| Compound | Symmetry | System | Method | Remark | Energy relative to the zinc blende structure [meV/atom] |
|---|---|---|---|---|---|
| 4H-zinc sulphide | P6₃mc, no. 186 | starting from the P63mc structure | PBE | - | 1.43 |
| wurtzite zinc selenide | - | - | r2SCAN+D3(BJ) | - | 4.72 |
| BN | Fmm2 | - | LDA | doubtful: it includes the strain energy of another functional's geometry | 66.15 |
| wurtzite boron phosphide | - | - | GFN1-xTB (tight binding) | - | 18.68 |
| hexagonal mercury sulfide (HgS) | P6₃/mmc, no. 194 | - | revPBE | doubtful: it includes the strain energy of another functional's geometry | 289.2 |